Crystal & Symmetry & Theory & Result \\
\hline
K$_{2}$Co$_{2}$PtO$_{6}$ & C2/m, #12 & r2SCAN+U & electron effective mass at 7° from the a axis 1.4 m_e; electron effective mass along b 1.8 m_e; m$_{e}$* at 7° from the ab-plane normal 3.1 m_e \\
Tl$_{3}$Sm$_{3}$NpS$_{8}$ & R$\bar{3}$m, #166 & r2SCAN+rVV10 & electron eff. mass (ab plane) 2.8 m_e \\
UNa$_{2}$Se$_{4}$ & No. 65 & r2SCAN+rVV10 & m$_{e}$* along c 1.1 m_e \\
SrRu$_{2}$O$_{6}$ & P$\bar{3}$1m, #162 & r2SCAN meta-GGA & electron eff. mass (ab plane) 12 m_e; m$_{e}$* along c 2.8 m_e \\